1. CoNiGeS4 (Cm, No. 8): DFT (PBEsol) Ge-site bond length averaged over the 6 nearest neighbours 2.414 Å